DFT results

Formula & Space group & Case & Theory & Remark & Change in the relaxed work of separation per Mo atom (its segregation energy from the crystal to the new surface, negative if it embrittles) [eV] & Relative change in the relaxed work of separation (from the pure crystal's) [%] \\
\hline
copper & Fm-3m, cubic & cleavage along a (111) plane doped with Mo at Cu sites, 4.52 Mo atoms/nm² (1 per 4 primitive surface cells), charge-neutral supercell, cleaved between atomic layers 2.06 Å apart & RPBE on rescaled r2SCAN geometries & the same calculation in r2SCAN missed its lab check & 0.29 & 9.1 \\